DFT results

* T′-La2CuO4 in I4/mmm: r2SCAN+U free path beyond which half of the heat is carried at 300 K by the Boltzmann equation in r2SCAN+U 15.8 nm, share of the heat-carrying phonons' scattering that is by four-phonon collisions at 300 K by the Boltzmann equation in r2SCAN+U 6.0 %
* Pt2CuCaO6 in C2/m: r2SCAN+U free path beyond which half of the heat is carried at 300 K by the Boltzmann equation in r2SCAN+U 54.8 nm, share of the heat-carrying phonons' scattering that is by four-phonon collisions at 300 K by the Boltzmann equation in r2SCAN+U 4.0 %
* PtNiO3 in C2/m: r2SCAN+U free path beyond which half of the heat is carried at 300 K by the Boltzmann equation in r2SCAN+U 87.8 nm, share of the heat-carrying phonons' scattering that is by four-phonon collisions at 300 K by the Boltzmann equation in r2SCAN+U 15.5 %
* ScMnO3 in P63cm: r2SCAN+U free path beyond which half of the heat is carried at 300 K by the Boltzmann equation in r2SCAN+U 49.6 nm, share of the heat-carrying phonons' scattering that is by four-phonon collisions at 300 K by the Boltzmann equation in r2SCAN+U 3.5 %
* ilmenite NiTiO3 in R-3: r2SCAN+U free path beyond which half of the heat is carried at 300 K by the Boltzmann equation in r2SCAN+U 65.8 nm, share of the heat-carrying phonons' scattering that is by four-phonon collisions at 300 K by the Boltzmann equation in r2SCAN+U 4.0 %, rise in the lattice thermal conductivity in r2SCAN+U at 300 K with one isotope of each element 1.0 %
* CoFe3P4O16 in Pm: r2SCAN+U free path beyond which half of the heat is carried at 300 K by the Boltzmann equation in r2SCAN+U 43.3 nm, share of the heat-carrying phonons' scattering that is by four-phonon collisions at 300 K by the Boltzmann equation in r2SCAN+U 4.1 %
* TaNi2Nd3O9 in P21/c: r2SCAN+U free path beyond which half of the heat is carried at 300 K by the Boltzmann equation in r2SCAN+U 39.6 nm, share of the heat-carrying phonons' scattering that is by four-phonon collisions at 300 K by the Boltzmann equation in r2SCAN+U 5.2 %
* MgMnF4 in P2/c: r2SCAN+U free path beyond which half of the heat is carried at 300 K by the Boltzmann equation in r2SCAN+U 19.4 nm, share of the heat-carrying phonons' scattering that is by four-phonon collisions at 300 K by the Boltzmann equation in r2SCAN+U 7.9 %